First-principles data

We ran RPBE on ordered Hf0.5Zr0.5O2 [P-4m2] and found that its theoretical VBM–CBM gap is 4.27 eV. We ran HSE06+D3(BJ) on AgCu5I6 [Pm] (ε_[010] = +0.75%, uniaxial) and found that its theoretical VBM–CBM gap is 2.49 eV.